With HSE06 on r2SCAN geometries, we obtain for an O atom (bonded to 1 In and 3 Zn; 3.30 Å from the defect) at an O vacancy with one H 2.9 Å away (charge -1; as H on metal; the missing O was bonded to 1 In and 3 Zn; the metals nearest to the vacant site are Zn at 1.5 Å, Zn at 1.6 Å, Zn at 1.9 Å, In at 2.7 Å and In at 2.9 Å) in amorphous In-Zn oxide (In:Zn = 1:2) (remark: such values missed their lab check; a learned potential made the glass; metals trap two of the electrons, and in HSE06 such forms are almost never as stable as charge +1) a quadrupole coupling C_Q of ¹⁷O of -2.05 MHz.
Calculations on a Ga atom (bonded to 4 O; 2.54 Å from the defect) at an O vacancy (charge +2; the missing O was bonded to 2 Ga and 1 Zn; nearest metals Ga at 2.1 Å, Zn at 2.1 Å, Ga at 2.5 Å, Zn at 2.8 Å and Ga at 3.1 Å) in amorphous Ga-Zn oxide (Ga:Zn = 2:1) with LAK on r2SCAN geometries (remark: such values missed their lab check; a learned potential made the glass; includes a lasting rearrangement of the glass) yield a quadrupole coupling C_Q of ⁷¹Ga of 22.5 MHz.
With rev-vdW-DF2, we obtain for Ru(CH3C(CH)C(CH2)CH3) adsorbed on Ru/Si-terminated CsCl-type RuSi(110) precovered with 14.4 Si per nm² (cell cross-section 0.97 nm^2) (remark: this method missed its lab check on clean surfaces; the surface itself rearranges; an adsorbed state may be short-lived; it binds differently on the clean surface) a change in adsorption energy from the clean surface (positive if weaker) of -1.29 eV.
Calculations on the reaction CCHCC* → CHCC* + C* on Al/Cu-terminated θ-CuAl2(101) with harmonic transition-state theory on r2SCAN+rVV10//rev-vdW-DF2 (remark: the same calculation in rev-vdW-DF2 missed its lab check on barriers; the surface itself rearranges) yield a log10 of the forward rate constant in s⁻¹ (200 °C) of 3.6, a log10 of the forward rate constant in s⁻¹ (300 °C) of 5.4, a log10 of the forward rate constant in s⁻¹ (400 °C) of 6.6 and a log10 of the backward rate constant in s⁻¹ (300 °C, per site at unit coverages) of 3.5.
With B3LYP-D4/C-PCM, we obtain for the first transition state in the aqueous cleavage of the Si-C bond of Si(OH)-CH2 at a corner of the cage Si4(CH2)6, whose other corners bear H (a cluster model of SiC) by OH⁻ (3 further explicit waters, etchant at 1 mol/L, associative path; at this point: Si-O forms) a Si-C distance (bond to the leaving group) of 1.887 Å, a magnitude of the imaginary frequency of 157 cm-1, a Si-O distance (forming bond) of 2.308 Å and an angle between the forming bond and the bond to the leaving group of 85 degrees.
With DD-RSH-CAM, we obtain for a Zr atom occupying a Cd lattice site in Cd1 Mg3 Te4 in No. 215 (atomically ordered alloy) (remark: a further charge may be stable) a highest stable charge of 2 e and a lowest stable charge of 0.00 e.
Calculations on the etch step (*O)3SiF + CF4(g) → (*O)2SiF2 + *OCF3 (CF4 breaking the Si-O back bond) on a-SiO2 with 4.1 F atoms/nm² (Si site with initial bond lengths Si-F 1.56 Å and Si-O 1.61, 1.62, 1.64 Å, breaking the 1.64 Å bond, 1.45 nm² cell) with r2SCAN+rVV10 (remark: not checked against measurements; one patch of a glass that a learned potential made; one site of one small amorphous model; the surface is metastable, as it has a lower form) yield an adsorption energy before reaction (negative if bound) of -0.33 eV and a reaction energy (from the separated reactants to the product) of -1.40 eV.
Calculations on a Ta atom occupying a Hf lattice site in Hf1 O4 Zr1 in No. 7 (net spin moment: 1 μB for charge -2, 0 μB for charge -3) with DFT-HSE06 (remark: one charge is never the lowest (negative U); such values missed their lab check) yield a relaxation energy (charge -2, from the geometry of charge -3) of 1.13 eV, a Huang Rhys factor (charge -2, from the geometry of charge -3) of 41, an effective phonon energy (charge -2, along the -2/-3 configuration coordinate) of 23 meV, a relaxation energy (charge -3, from the geometry of charge -2) of 1.12 eV, a Huang Rhys factor (charge -3, from the geometry of charge -2) of 54 and an effective phonon energy (charge -3, along the -2/-3 configuration coordinate) of 17 meV.